DFT results

According to r2SCAN on r2SCAN+rVV10 geometries, a surface W atom (bonded to 10 W, and to N of the adsorbate; level with the adsorbate-free surface's top heavy atom; one of 4 alike) beside reacted NO (split into N (on W) and O (on W)) on bare W(110) surface (coverage 0.88 per nm²) (remark: other products may be lower) has a ground-state Bader charge of W of 0.42 e and a net Bader charge of the core-ionized tungsten atom, core-hole charge included of -0.16 e.